compound; space group; case; theory; remark; result
anatase (TiO2); -; Mg-H pair (Mg_Ti–H_i), lowest formation energy configuration for each q; r²SCAN; not checked against measurements; "relaxation volume (charge -1, Fermi level at the valence band top) 4.4 Å³; relaxation volume (charge -1, Fermi level at the conduction band bottom) 4.9 Å³; slope of the formation energy with tensile biaxial strain in the (001) plane (charge -1, Fermi level at the valence band top) -151 meV/%; slope of the formation energy with tensile strain under uniaxial stress along [100] (charge -1, Fermi level at the valence band top, minimum over orientations) -87 meV/%; slope of the formation energy with tensile strain under uniaxial stress along [100] (charge -1, Fermi level at the valence band top, maximum over orientations) -35 meV/%"
NbN; P-6m2, hexagonal; interstitial H diffusion, at the highest-energy transition state for diffusion along [001], H coordinated by 1 N; r²SCAN; rough, from a coarse k-mesh; relaxation volume 2.9 Å³
alpha-Al2O3; R-3c, rhombohedral; Al vacancy, lowest formation energy configuration for each q; HSE06; not checked against measurements; "relaxation volume (charge -2, Fermi level at the valence band top) 5.3 Å³; relaxation volume (charge -2, Fermi level at the conduction band bottom) -11.1 Å³"
C54 TiSi2; Fddd; Sb on Si's site; r²SCAN; not checked against measurements; "relaxation volume 10.0 Å³; slope of the formation energy with tensile biaxial strain in the (001) plane -162 meV/%; slope of the formation energy with tensile strain under uniaxial stress along [100] -77 meV/%"
ordered Hf0.5Zr0.5O2; Pc, monoclinic; F-F pair (F_O–F_O), chemically ordered alloy, most stable configuration at every charge state; DD-r²SCAN; "the pair may not be bound; not checked against measurements"; "relaxation volume (charge +2, Fermi level at the valence band top) 1.2 Å³; relaxation volume (charge +2, Fermi level at the conduction band bottom) 5.5 Å³; slope of the formation energy with tensile biaxial strain in the (001) plane (charge +2, Fermi level at the valence band top) -26 meV/%; slope of the formation energy with tensile strain under uniaxial stress along [100] (charge +2, Fermi level at the valence band top) -52 meV/%"
GaN; -; interstitial Au, at the energy minimum of the migration path; HSE06; not checked against measurements; "relaxation volume (charge +1, Fermi level at the valence band top) 23.2 Å³; relaxation volume (charge +1, Fermi level at the conduction band bottom) 29.3 Å³"
wurtzite AlN; P63mc; Mg on Al's site next to Si on Al's site, in its lowest form at each charge; DD-r²SCAN; not checked against measurements; "relaxation volume (charge +1, Fermi level at the valence band top) 1.8 Å³; relaxation volume (charge +1, Fermi level at the conduction band bottom) 8.9 Å³; slope of the formation energy with tensile biaxial strain in the (001) plane (charge +1, Fermi level at the valence band top) -1 meV/%; slope of the formation energy with tensile strain under uniaxial stress along [100] (charge +1, Fermi level at the valence band top, minimum over orientations) -10 meV/%; slope of the formation energy with tensile strain under uniaxial stress along [100] (charge +1, Fermi level at the valence band top, maximum over orientations) 4 meV/%"
Al3Ti; I4/mmm, tetragonal; Al-site Ru, Al on 2b sites, Al3Ti prototype (D0_22); r²SCAN; -; "relaxation volume (256-site supercell) -2.4 Å³; distance from the defect atom to the nearest Ti atom 2.72 Å; Bader charge of the Ru defect atom -2.05 e"
Si; -; interstitial Ta, lowest formation energy configuration for each q; r²SCAN; -; "relaxation volume (charge -1, Fermi level at the valence band top) 3.6 Å³; relaxation volume (charge -1, Fermi level at the conduction band bottom) 6.5 Å³; slope of the formation energy with tensile biaxial strain in the (001) plane (charge -1, Fermi level at the valence band top) -28 meV/%; slope of the formation energy with tensile strain under uniaxial stress along [110] (charge -1, Fermi level at the valence band top) -13 meV/%"
wurtzite BeO; -; O vacancy, lowest formation energy configuration for each q; DD-r²SCAN; not checked against measurements; "relaxation volume (charge 0) -1.7 Å³; slope of the formation energy with tensile biaxial strain in the (001) plane (charge 0) 38 meV/%; slope of the formation energy with tensile strain under uniaxial stress along [100] (charge 0) 14 meV/%"
zinc-blende SiGe; F-43m; interstitial He, an ordered alloy, in the lowest form on its migration path; HSE06; "a rival form or path lies close; not checked against measurements"; relaxation volume (charge 0) 4.2 Å³
m-ZrO2; -; Zr-site Tc, lowest formation energy configuration for each q; r²SCAN; not checked against measurements; "relaxation volume (charge +1, Fermi level at the valence band top) -6.9 Å³; relaxation volume (charge +1, Fermi level at the conduction band bottom) -6.7 Å³"